DFT results

Crystal & System & Functional & Remark & Adsorption energy ΔE_ads (exothermic negative) [eV] \\
\hline
H2O adsorbed on Mo(110) precovered with 1.1 PhMe per nm² & A = 1.75 nm² & RPBE//rev-vdW-DF2 & the same calculation in rev-vdW-DF2 missed its lab check on clean surfaces & -0.23 \\